DFT results

We ran TM on hexagonal ScPt₂Ga in P6₃/mmc, no. 194 and found that its average volume per atom is 16.9 Å^3/atom.

We ran PBEsol on GaAl3N2P2 in Pm (+4.5% uniaxial strain along [001]) and found that its average volume per atom is 15.2 Å^3/atom.

When InGa3Sb3As in Pmm2 (-0.75% uniaxial strain along [100]) is calculated with MACE-MPA-0 (machine-learned potential), the average volume per atom is 29.6 Å^3/atom.

We ran r²SCAN+D3(BJ) on orthorhombic ordered Mg₀.₅Zn₀.₅S₀.₇₅Te₀.₂₅ in Amm2, no. 38 (-3.6% uniaxial deformation along [010]) and found that its average volume per atom is 22.7 Å^3/atom.

We ran vdW-DF2 on tetragonal Ru₂SiP in P4/mmm, no. 123 and found that its average volume per atom is 13.8 Å^3/atom.

We ran PET-OMAD-S (machine-learned potential) on monoclinic Ba₂AlGeP in P2₁/m, no. 11 and found that its average volume per atom is 29.6 Å^3/atom.

When tetragonal CsMg₂Cd₂P₃ in P4mm, no. 99 is calculated with SCAN, the average volume per atom is 25.6 Å^3/atom.

When cubic Sc₃SnO in Pm3̄m, no. 221 is calculated with LDA, the average volume per atom is 16.4 Å^3/atom.